The reaction O-SiH(NMe2)2* + OH → O-Si(NMe2)2* + H2O (hydrogen abstraction by a radical; following O-H* + SiH(NMe2)3 → O-SiH(NMe2)2* + HNMe2; the grafted Si is bonded to one O of the surface) on α-cristobalite SiO2(101) with 4.9 single silanols per nm² (1.63 nm² cell) was studied in HSE06-D3(BJ)//r²SCAN+rVV10 with a CCSD(T) cluster correction (remark: not checked against measurements), where its net energy change from isolated reactants to isolated products equals -1.01 eV, its reaction energy from isolated reactants to adsorbed products (before desorption) equals -1.18 eV and its desorption energy of the gaseous byproduct equals 0.17 eV.
Within rev-vdW-DF2, the reaction CH2C(O)NC* + O* → CHC(O)NC* + OH* on the Ru(10-15) surface (remark: not checked against measurements) is found to have a ΔE of reaction with adsorbates at infinite separation of 0.60 eV.
Within RPBE//r²SCAN+rVV10, the etch step *WF3 + *F → WF4(g) (the W is an adatom, and takes F from the terrace) on W(110) with a terrace F density of 8.0 per nm² (periodic surface cell, 1.13 nm² in area) (remark: not checked against measurements; a structure isn't fully relaxed) is found to have an overall reaction energy to the desorbed products of 2.67 eV and a desorption energy of the product molecule of 2.55 eV.
Within rev-vdW-DF2, the decomposition of adsorbed SiBr2Cl2 to adsorbed SiBr2Cl and adsorbed Cl on the silicon-terminated (10-11) face of hexagonal MoSi2 (remark: not checked against measurements; the surface itself rearranges) is found to have a ΔE of reaction with adsorbates at infinite separation of -0.91 eV.
Within r²SCAN+rVV10//rev-vdW-DF2, the reaction Rh(acac)(cod)* + O* → Rh(cod)* + CH3C(O)2CHC(CH3)O* on Rh(111) (acac: acetylacetonate, cod: 1,5-cyclooctadiene) (remark: this method puts whole depositions too far uphill; the slab's lower magnetic state isn't used) is found to have a ΔE of reaction with adsorbates at infinite separation of 1.10 eV.
the loss of one H atom from adsorbed CH2NH2 to the Ir(111) surface, leaving CH2NH* and H* was studied in r²SCAN+rVV10//rev-vdW-DF2 (remark: not checked against measurements), where its ΔE of reaction with adsorbates at infinite separation equals 0.11 eV.
Within RPBE//rev-vdW-DF2, the reaction Mo(OH)F4* → MoF4* + OH* on Mo(110) (remark: this method puts whole depositions too far uphill) is found to have a ΔE of reaction with adsorbates at infinite separation of -0.48 eV.
Al–F bond cleavage in Al(N(CH3)2)2F* to give Al(N(CH3)2)2* and F* on the Al-terminated (110) surface of Al3Ta was studied in r²SCAN+rVV10//rev-vdW-DF2 (remark: this method puts whole depositions too far uphill), where its ΔE of reaction with adsorbates at infinite separation equals 0.90 eV.
Within ωB97M-V//r²SCAN+rVV10, the reaction Si-H* + HfCpCl3 → Si-Cl* + HfH(C5H5)Cl2 (HfCpCl3 = trichloro(cyclopentadienyl)hafnium) on silicon (100) surface, 2×1 dimer reconstruction, with one hydrogen atom on each dimer atom (1.18 nm² of surface per supercell) (remark: not checked against measurements) is found to have an E(adsorbed products) − E(separated reactants) of 0.29 eV, an E(separated products) − E(separated reactants) of 0.99 eV and a desorption energy E_des of the gas-phase product of 0.70 eV.
Within rev-vdW-DF2, the reaction Ti(N(CH3)2)3* → Ti(N(CH3)2)2* + N(CH3)2* on N/Ti-terminated TiN(100) (remark: this method puts whole depositions too far uphill) is found to have a ΔE of reaction with adsorbates at infinite separation of 0.78 eV.
CH3NCCH2_ad → CH2CNCH2_ad + H_ad on IrSi (011) (Si-terminated, axes b < a < c) was studied in rev-vdW-DF2 (remark: not checked against measurements), where its ΔE of reaction with adsorbates at infinite separation equals 0.80 eV.
The reaction O-[C6H11]* + MoCl5 → O-MoCl4* + [C6H11]Cl at a full inhibitor layer of 3-hexyne (bound by hexyne + H* → C6H11*; 2.7 per nm²) on amorphous TiO2 with 4.1×10¹⁴ OH/cm² (1.46 nm² of surface per supercell) was studied in r²SCAN+rVV10 (remark: not checked against measurements; one patch of a glass that a learned potential made), where its E(adsorbed products) − E(separated reactants) equals -1.57 eV.
Within ωB97M-V//r²SCAN+rVV10, the reaction O-[C3H9Si]* + Hf(NMe2)4 → O-Hf(NMe2)3* + [C3H9Si]NMe2 (Hf(NMe2)4 = tetrakis(dimethylamido)hafnium) at a full inhibitor layer of (dimethylamino)trimethylsilane (bound by SiMe3(NMe2) + H* → SiC3H9* + C2H7N; 2.0 per nm²), less one molecule per cell, on β-Si3N4(0001) with 6.0 × 10¹⁴ cm⁻² OH and 6.0 × 10¹⁴ cm⁻² NH (1.50 nm² of surface per supercell) (remark: not checked against measurements; the separated products may be too high; the slab has a lower form) is found to have an E(separated products) − E(separated reactants) of -0.67 eV.
The reaction SiMe3(NMe2) → C5H14NSi* + H* (by C-H scission; SiMe3(NMe2) = (dimethylamino)trimethylsilane) on clean (001) surface of C54-TiSi2 (1.57 nm² of surface per supercell) was studied in RPBE//r²SCAN+rVV10 (remark: not checked against measurements; other bonds change too; the slab has a lower form), where its E(adsorbed products) − E(separated reactants) equals 1.24 eV.
Within r²SCAN+rVV10//rev-vdW-DF2, the reaction Al(acac)I* → Al(acac)* + I* on Al-terminated θ-CuAl2(001) (acac: acetylacetonate) (remark: this method puts whole depositions too far uphill; the surface itself rearranges) is found to have a ΔE of reaction with adsorbates at infinite separation of 0.63 eV.
Within rev-vdW-DF2, the surface reaction CO2_ads → CO_ads + O_ads on CoAl(110), Al/Co termination (remark: not checked against measurements) is found to have a ΔE of reaction with adsorbates at infinite separation of -1.40 eV.
Within RPBE//rev-vdW-DF2, the reaction SiHF2* → SiHF* + F* on Si-terminated CoSi2(111) (remark: not checked against measurements) is found to have a ΔE of reaction with adsorbates at infinite separation of 0.26 eV.
Within ωB97M-V//r²SCAN+rVV10, the reaction Al(CH3)2* → AlCH3* + CH3* (decomposition of an adsorbed fragment; the group's CH3 moves to a surface Ga atom that is three or more bonds from its site, and its Al atom bonds to a surface N atom that is two bonds from its site) at two bonded surface atoms (Ga-H and N-Al(CH3)2) on otherwise clean GaN(10-10) surface (slab model with a 1.32 nm² lateral cell) (remark: not checked against measurements) is found to have an energy change of the reaction of -0.59 eV.
Within rev-vdW-DF2//r²SCAN+rVV10, the reaction Hf(NMe2)3* → Hf(NMe2)2* + NMe2* (further dissociation; following Hf(NMe2)4 → Hf(NMe2)3* + NMe2*; the grafted Hf is bonded to three O of the surface) on uncovered monoclinic HfO2(-111) (slab model with a 1.31 nm² lateral cell) (remark: not checked against measurements) is found to have an energy change of the reaction of 1.28 eV.
Within optB88-vdW//rev-vdW-DF2, the reaction cyclo[CH(SiH3)CHCHCHCH]* → cyclo[CH(SiH2)CHCHCHCH]* + H* on Ni/Si-terminated NiSi(111) (remark: not checked against measurements) is found to have a ΔE of reaction with adsorbates at infinite separation of -0.80 eV.